First-principles data

Crystal, Space group, Case, Functional, Remark, Average electron speed at the Fermi level [10⁵ m/s]
hcp Co, -, -, GGA-PBEsol, doubtful, 3.469
CoW, Pm-3m, on the lattice of CoFe, r²SCAN, doubtful, 5.625
TiRuNiAl, F-43m, -, GGA-PBEsol, -, 3.280
In3Sn, Pm-3m, -, HSE, -, 13.21
AgGa2Ge, P4/mmm, -, PBEsol+D3(BJ), doubtful, 11.55
Cd2PtAg, P4/mmm, on the lattice of Mg2PtAg, r2SCAN-L, doubtful, 7.928
SrPtBi2, Cmmm, -, optB88-vdW, doubtful, 4.694
Ir3Rh, Pm-3m, -, HSE12s, doubtful, 6.264
L1₂-ordered Pd3Ag, -, -2.25% biaxial strain in the (001) plane, LAK, doubtful, 3.165
BaAgC2, P4/mmm, -, WC, doubtful, 2.477
Ag3Al, Cmmm, on the lattice of Zn3Al, LDA (VWN), doubtful, 9.719
delafossite PtCoO2, -, -1.2% biaxial strain in the (0001) plane, v2-sregTM, -, 6.629